With r2SCAN, we obtain for the MnPtZn2(001) surface (space group Pmmn) a work function φ of 4.54 eV.